Computed values

Crystal, Case, Method, Remark, Result
Ni at the fcc Rh Σ5 (310)[001] symmetric tilt GB, "substituting for Rh 2.3 Å from the boundary plane, one solute atom per 0.91 nm²", r2SCAN meta-GGA, this method missed its lab check, segregation energy from a substitutional site in bulk Rh (negative if bound) -0.01 eV
Cl at the coincidence interface of Rh(111) with TiN(001), "one solute atom per 1.00 nm², matched at 16:11 surface cells, rotated by 4.3°, TiN strained by 2.4% and -0.8%", DFT (PBEsol), "not checked against measurements; an idealized interface, with no sites tried inside the TiN", segregation energy from a substitutional site in bulk Rh (negative if bound) (most stable site) -1.72 eV
Si at the CSL interface of Rh(111) with two graphene layers, "one solute atom per 0.81 nm², matched at 13:16 surface cells, rotated by 13.9°, graphene strained by -1.6% and -1.6%", r²SCAN+rVV10, "not checked against measurements; an idealized interface, with no sites tried inside the graphene", segregation energy from a substitutional site in bulk Rh (negative if bound) (most stable site) -0.54 eV
P at the coincidence interface of Rh(111) with Si-terminated 3C-SiC(111), "substituting for Rh 1.0 Å from the interface plane, one solute atom per 0.75 nm², matched at 4:3 surface cells, rotated by 30°, SiC strained by 0.7% and 0.7%", r2SCAN meta-GGA, "not checked against measurements; an idealized interface, with no sites tried inside the SiC", segregation energy from a substitutional site in bulk Rh (negative if bound) -0.68 eV
S segregant at the coincidence interface between Rh(111) and β-Si₃N₄(0001), "most stable interstitial site, one solute atom per 1.56 nm², matched at 25:3 surface cells, rotated by 30°, Si3N4 strained by 2% and 2%", r2SCAN meta-GGA, "not checked against measurements; an idealized interface, with no sites tried inside the Si3N4", segregation energy from a substitutional site in bulk Rh (negative if bound) -0.76 eV